Calculated properties

ωB97X-D3(BJ) predicts that the reactant complex of the gas-phase oxidative addition MoCp(CO)(NO) + Si2H6 → Mo(SiH3)2Cp(CO)(NO) (spin singlet) has a Si-Si distance (bond that the reaction breaks) of 2.33 Å, a Si-Si Mayer bond order (bond that the reaction breaks) of 0.93, a Mo-Si distance (shorter bond that the reaction forms) of 2.50 Å, a Mo-Si Mayer bond order (shorter bond that the reaction forms) of 0.73, a Mo-Si distance (longer bond that the reaction forms) of 3.81 Å and a Mo-Si Mayer bond order (longer bond that the reaction forms) of 0.02.
r2SCAN+rVV10 predicts that the etch step (*O)2SiF2 + HCl(g) → (*O)SiClF2 + *OH (HCl breaking the Si-O back bond) on OH-terminated a-SiO₂, 4.1 OH/nm² (initial bond lengths at one Si site: Si–F 1.58 and 1.58 Å, Si–O 1.59 and 1.61 Å, cell area 1.45 nm²) (remark: one patch of a glass that a learned potential made; one site of one small amorphous model; the reference surface relaxed to a lower form; the surface is metastable, as it has a lower form) has a Bader charge of the reacting O atom at the transition state of -1.58 e, a Bader charge of the reacting Si atom at the transition state of 3.34 e, a Bader charge of the reacting Cl atom at the transition state of -0.68 e and a Bader charge of the reacting H atom at the transition state of 0.64 e.
r2SCAN meta-GGA predicts that an O atom (bonded to 3 In and 1 Ga; 3.41 Å from the defect) at interstitial H (charge -1; as H on metal; nearest metals Zn at 1.7 Å, In at 1.8 Å, Ga at 2.8 Å, In at 3.2 Å and Zn at 3.2 Å) in a-In–Ga–Zn–O with cation ratio In:Ga:Zn = 1:3:2 (remark: such values missed their lab check; a learned potential made the glass; the structure isn't a minimum in HSE06; usually not the lowest form at this charge) has a quadrupole coupling C_Q of ¹⁷O of -2.11 MHz and a field-gradient asymmetry η of 0.62.
RPBE//rev-vdW-DF2 predicts that the reaction Si(CH3)(CHCH2)* → SiCHCH2* + CH3* on Cu(111) (remark: not checked against measurements) has a reaction energy (each species adsorbed separately) of 0.74 eV.
optB88-vdW//rev-vdW-DF2 gives dissociation of adsorbed SiCl₂ into SiCl* and Cl* on Si-terminated NiSi₂(111) (remark: not checked against measurements) a reaction energy (each species adsorbed separately) of -0.19 eV.
RPBE predicts that silicon at a Σ3 (112)[11̄0] symmetrical tilt grain boundary in face-centered cubic aluminum (solute coverage 1.28 atoms/nm²) (remark: the same calculation in r2SCAN missed its lab check) has a segregation energy from its most stable site in bulk Al (negative if bound) (most stable site) of -0.17 eV.
harmonic transition-state theory on r2SCAN+rVV10//rev-vdW-DF2 predicts that cyclo[CH(SiI₂)CHCHCHCH]_ads → Cp_ads + SiI₂_ads on PtSi(011) (Si termination, b < a < c) (remark: the same calculation in rev-vdW-DF2 missed its lab check on barriers) has a log10 of the forward rate constant in s⁻¹ (200 °C) of 0.6, a log10 of the forward rate constant in s⁻¹ (300 °C) of 2.8, a log10 of the forward rate constant in s⁻¹ (400 °C) of 4.5 and a log10 of the backward rate constant in s⁻¹ (300 °C, per site at unit coverages) of 7.4.
PBEsol on r2SCAN geometries gives an interstitial Sr solute atom in hydrogen-containing amorphous silicon nitride (SiN:H, 20% H) (lowest-energy site per supercell, averaged over supercells) (remark: not checked against measurements; the glass is a bond-switching model; the guest binds to a flaw of the glass in some cells; a charge between them is left out, as it didn't stay on the guest) a transition level above valence band (+2/0) of 1.58 eV.
r2SCAN meta-GGA gives interstitial O in amorphous In-Ga-Zn oxide (In:Ga:Zn = 2:3:1) (charge -1, with O bonded to Zn at 1.94 Å, Ga at 2.10 Å, In at 2.19 Å) (remark: a learned potential made the glass; a lower form of another sort isn't counted) a Bader charge of that O of -1.05 e.
LAK + Boltzmann transport with a constant mean free path gives La4Sb3 (I-43d) (r2SCAN structure) (remark: not checked against measurements; without dispersion, so weakly bound layers or chains may lie too far apart) a transverse orbital magnetoresistance Δρ/ρ (averaged over three axes, with field times mean free path at 100 T nm) of 2.3 %, a transverse orbital magnetoresistance Δρ/ρ (averaged over three axes, with field times mean free path at 1000 T nm) of 60 %, a longitudinal orbital magnetoresistance Δρ/ρ (averaged over three axes, with field times mean free path at 100 T nm) of 1.3 % and a longitudinal orbital magnetoresistance Δρ/ρ (averaged over three axes, with field times mean free path at 1000 T nm) of 11 %.
r2SCAN+rVV10 predicts that a single Mo adatom on Co(0001) with Ti in a quarter of its top layer (remark: this method missed its lab check on metal adatoms; the added element's arrangement is assumed) has an adsorption energy from the free atom (negative if bound) of -4.171 eV.
rev-vdW-DF2 predicts that the surface step SiBr(ads) → Br(ads) + Si(ads) on Mo₃Si(110) with Si termination (remark: the saddle is mainly another motion than the bond's breaking) has a Si-Br distance in the transition state (breaking bond) of 2.46 Å, a magnitude of the transition state's imaginary frequency (rigid slab) of 29 cm-1, a net Bader charge on the adsorbate in the transition state of -0.31 e and a zero-point correction to the forward barrier of -0.02 eV.
DFT-LDA predicts that Sn-doped rutile TiO₂ (1 Sn replacing Ti in 8 formula units) (single-domain pseudomorphic (101) film on MoO₂, P1 symmetry, referred to the ideal rutile axes, at constant strain and 0 K) (remark: the same calculation in r2SCAN+rVV10 missed its lab check; for one orientation of the dopants; the cell is polar, so this may be a frozen ferroelectric's response; undoped rutile TiO2 comes out much too soft) has a mean static permittivity of 123, a static permittivity normal to the film of 122, a static permittivity along a of 104, a static permittivity along b of 131 and a static permittivity along c of 134.
HSE06 ΔSCF on r2SCAN+rVV10 geometries gives an O atom (bonded to H and C; donating an H bond to F) of intact adsorbed acetylacetone (enol) on F-terminated amorphous Al₂O₃ (7.2 F nm⁻²) (adsorbed at a surface density of 0.90 × 10¹⁴ per cm²) (remark: its lab check passed, but had no case like this; one small patch, and a learned potential made the glass; the surface is metastable, as it has a lower form) a core-level O 1s binding energy (from the vacuum level of the adsorbate-free surface, calibrated to one measured line) of 539.82 eV and a core-level O 1s binding-energy shift (relative to the substrate's own line) of 2.11 eV.
r2SCAN ΔSCF on r2SCAN+rVV10 geometries predicts that a B atom (in BH2; bonded to 2 H, and to O and 3 Ru of the surface) of reacted BH3 (split into BH2 (on O and Ru) and H (on Ru)) on 0.25 ML O(hcp)/Ru(0001)-(2×2) (adsorbed at a surface density of 0.99 × 10¹⁴ per cm²) (remark: not checked against measurements; other products may be lower) has a core-level B 1s binding-energy shift (relative to B bonded to 3 H in gaseous BH3, after adding the adsorbate-free surface's work function) of -2.97 eV, an initial-state part of the B 1s shift (relative to B bonded to 3 H in gaseous BH3, after adding the adsorbate-free surface's work function) of 1.61 eV and a final-state (screening) part of the B 1s shift (relative to B bonded to 3 H in gaseous BH3, after adding the adsorbate-free surface's work function) of -4.58 eV.
r2SCAN meta-GGA predicts that a Ga atom (neighbours O at 1.81, 1.84, 1.85 and 1.86 Å; nearest metal Ga at 2.84 Å; 2.88 Å from the defect) at interstitial H (charge 0; as unbonded H; nearest metals Ga at 2.2 Å, Ga at 2.9 Å, Ga at 3.0 Å, Ga at 3.1 Å and Ga at 3.1 Å) in a-InGaO (In:Ga = 1:5) (remark: a learned potential made the glass; this method's Ga and In couplings were 30 to 70% too small in two measured radicals; the isotropic part lacks core polarization; this form is never the stable one in HSE06) has an isotropic ⁶⁹Ga hyperfine coupling of -17.5 MHz, a principal ⁶⁹Ga hyperfine value (smallest in size) of -16.5 MHz, a principal ⁶⁹Ga hyperfine value (middle in size) of -17.9 MHz and a principal ⁶⁹Ga hyperfine value (largest in size) of -18.2 MHz.
CCSD(T)//PBE0-D3(BJ) predicts that the gas-phase reaction Te(tBu)Cl → TeCl + tBu (remark: spin-orbit coupling is treated only roughly) has a bond dissociation enthalpy at 298 K of 214.1 kJ/mol.
ωB97M-V//ωB97X-D3(BJ) predicts that dissociative electron capture by gaseous AlF(OH)₂ to give Al(OH)₂⁻ and atomic fluorine (remark: not checked against measurements) has a thermochemical threshold energy at 0 K of 5.28 eV.
r2SCAN ΔSCF on r2SCAN+rVV10 geometries gives a C atom (bonded to 3 H and C; one of 2 alike) of intact adsorbed Hf(MeCp)2Me(OMe) on hydroxylated (1̄11) face of monoclinic-phase HfO₂ bearing 2.3 terminal and 2.3 bridging OH groups per square nanometer (adsorbed at a surface density of 0.76 × 10¹⁴ per cm²) (remark: not checked against measurements) a core-level C 1s binding-energy shift (relative to C bonded to 3 H and C in gaseous Hf(MeCp)2Me(OMe)) of -0.65 eV, an initial-state part of the C 1s shift (relative to C bonded to 3 H and C in gaseous Hf(MeCp)2Me(OMe)) of 0.45 eV and a final-state (screening) part of the C 1s shift (relative to C bonded to 3 H and C in gaseous Hf(MeCp)2Me(OMe)) of -1.10 eV.
ωB97X-D3(BJ) predicts that the pre-reaction complex of the gas-phase protolysis TiI₄ + CH₃OH → Ti(CH₃O)I₃ + HI (spin singlet) has a H-I distance (bond that the reaction forms) of 2.70 Å and a H-I Mayer bond order (bond that the reaction forms) of 0.04.
scalar-relativistic Hartree-Fock predicts that the isolated neutral Nb–In diatomic system (lowest state found, referenced to the free atoms) (remark: not checked against measurements) has an interaction energy (0.8 Å apart) of 588.8 eV, an interaction energy (0.9 Å apart) of 360.5 eV, an interaction energy (1 Å apart) of 230.4 eV, an interaction energy (1.1 Å apart) of 152.7 eV, an interaction energy (1.2 Å apart) of 103.8 eV and an interaction energy (1.3 Å apart) of 71.60 eV.
RPA+rSE@PBEsol//r2SCAN+rVV10 gives H₂O on (2×1) Si₀.₅Ge₀.₅(100) with the dimer dangling bonds saturated by chlorine, one Cl per dimer atom (non-dissociative adsorption, θ = 0.82 nm⁻²) (remark: not checked against measurements; one random arrangement of the alloy) an adsorption energy (negative if bound) of -0.56 eV.
r2SCAN meta-GGA predicts that an In atom (neighbours O at 2.01, 2.13, 2.25, 2.49 and 2.58 Å; nearest metal Ga at 3.13 Å; 2.06 Å from the defect) with the most spin in its sphere at an O vacancy (charge +1; the missing O was bonded to 3 In and 1 Zn; nearest metals In at 2.1 Å, In at 2.3 Å, In at 2.4 Å, Zn at 2.4 Å and Zn at 3.0 Å) in amorphous InGaZnO₄ (remark: not checked against measurements; a learned potential made the glass; it may ionize in a larger cell; this method's Ga and In couplings were 30 to 70% too small in two measured radicals; the isotropic part lacks core polarization; this form is never the stable one in HSE06) has an isotropic ¹¹⁵In hyperfine coupling of 3158 MHz, a principal ¹¹⁵In hyperfine value (smallest in size) of 3100 MHz, a principal ¹¹⁵In hyperfine value (middle in size) of 3104 MHz and a principal ¹¹⁵In hyperfine value (largest in size) of 3269 MHz.
HSE06 hybrid DFT predicts that a vacancy of O in bixbyite In2O3 (Ia-3) (net spin 0 μB at charge +2 and 1 μB at charge +1) (remark: the host also self-traps holes; such values missed their lab check) has an emission width at 0 K (hole capture at charge +1) of 0.39 eV.